Simulation summary

With HSE06, we obtain for hexagonal NaIBr2(11-20) surface [P6_3/mmc, hexagonal] (9.2 Å film) a theoretical band gap of 2.58 eV.

With r2SCAN, we obtain for platinum on the nickel site (PtNi) (site 1 of 2) in hexagonal CuNi6Ge [P-6m2, hexagonal] (1 in 18) (remark: doubtful: it includes the strain energy of another functional's geometry) an energy of substitution of -0.15 eV.

With r2SCAN, we obtain for Li substituting for In in InN [F-43m] (1 in 27) an energy of substitution of 2.91 eV.

With r2SCAN, we obtain for tetragonal Rh2MgCa2 [P4/mbm, tetragonal] a length of lattice vector a of 6.992 Å, a unit cell dimension c of 4.345 Å, a mass density of 4.851 g/cm3, a mean nearest-neighbour distance of 2.761 Å and a shortest interatomic distance of 2.605 Å.

Calculations on tetragonal LuLiS2(001) surface [I4_1/amd, tetragonal] (8.1 Å film) with N12 yield an ionization potential (IP) of 4.79 eV.

With PBEsol, we obtain for orthorhombic AlV5(100) surface [Cmmm, orthorhombic] (4.3 Å film) an E_surf of 2.53 J/m².

Calculations on tantalum on the calcium site (TaCa) in tetragonal Al4IrCaSi2 [P4/mmm, tetragonal] (1 in 4) with PBEsol yield a N(E) within ~0.4 eV of E_F of 0.354 states/eV per atom.

Calculations on Cl substituting for Se in YAgOSe [R-3m] (1 in 8) with r2SCANh (remark: doubtful) yield a theoretical widest band gap in the vicinity of the Fermi level of 0.559 eV, a net spin magnetic moment per cell of 0.500 μB and a largest single-site spin moment (m_max) of 0.051 μB.

Calculations on rhombohedral Zn3Cu2Rh2 [R-3m, rhombohedral] with PBEsol yield a N(E) within ~0.2 eV of E_F of 0.440 states/eV per atom.

With PET-MAD-S 1.6 (machine-learned potential), we obtain for orthorhombic SnSc8Ge3N2 [Amm2, orthorhombic] a S-wave velocity of the polycrystalline material of 3.649 km/s and a Debye temperature Θ_D from the average sound velocity of 453.6 K.

Calculations on tetragonal InAlGa2Cu4Co4Ti4 [I-42m, tetragonal] with PET-OMat-S (machine-learned potential) yield a K_0 of 148 GPa.

With HSE12, we obtain for the (110) surface of Sc5Si2Te2 [Cmce] (12.9 Å film) a N(E) within ~0.2 eV of E_F of 0.556 states/eV per atom.

Calculations on copper on the aluminum site (CuAl) (site 2 of 2) in D022 Al3Nb (1 in 27) with SCAN+rVV10 yield a N(E) within ~0.4 eV of E_F of 0.253 states/eV per atom.

With r2SCAN, we obtain for the (110) surface of Mg3VRh4 [P4/mmm] (8.6 Å film) a magnetic moment per atom of 0.09 μB per atom.

With LDA, we obtain for a neutral rhodium antisite on the copper site (RhCu) in cubic InCuPdRh [F-43m, cubic] (32-atom cell, from the pure elements) (remark: doubtful) a ΔE_f of 1.12 eV.

With PBEsol, we obtain for a neutral Pt vacancy (site 4 of 5) in VCoPt14 [P4/mmm] (32-atom cell, from the pure elements) a ΔE_f of 1.36 eV.

With LDA, we obtain for the (010) surface of Ba2PdPH [P21/m] (6.6 Å film) (remark: doubtful: it includes the strain energy of another functional's geometry) an E_surf of 0.66 J/m².

With HSE06, we obtain for orthorhombic HgCd3S2Te2 [Amm2, orthorhombic] a theoretical widest band gap in the vicinity of the Fermi level of 0.900 eV and a theoretical energy gap between occupied and unoccupied states of 0.900 eV.

Calculations on a neutral H vacancy in perovskite CsCaH3 [Pm-3m] (40-atom cell, from the pure elements) with AM05 (remark: doubtful: it includes the strain energy of another functional's geometry) yield a ΔE_f of 1.59 eV.

Calculations on a two-dimensional crystal of monoclinic ordered MoSe0.5S1.5 [Pm, monoclinic] (3 layers) with GW (G₀W₀@PBEsol) yield a theoretical minimum direct energy gap of 1.670 eV.

Calculations on tetragonal Au2SrBa4O8 [I4/mmm, tetragonal] with HSE06 (remark: doubtful: the cell and its end members may not have kept one structure) yield a ΔH_mix relative to Ba5Au2O8 (I4/mmm) and Sr5Au2O8 (I4/mmm) of 32.91 meV atom⁻¹.

With r2SCAN, we obtain for oxygen on the nitrogen site (O_{N}) (next to 2 Hf, 2 Ti and 2 V) in monoclinic VTi3Hf2N6 [Pm, monoclinic] (1 in 12) a spin polarisation in the vicinity of the Fermi level of 2.93 %.

Calculations on a neutral As vacancy (next to 3 Ga and 1 In) in In2Ga3As3Sb2 [Cm] (30-atom cell, from the pure elements) with PBEsol (remark: doubtful) yield a ΔE_f of 2.42 eV.

With optPBE-vdW, we obtain for monoclinic VAgSrTe3(010) surface [P2_1/m, monoclinic] (8.4 Å film) an E_vac − E_CBM of 4.27 eV.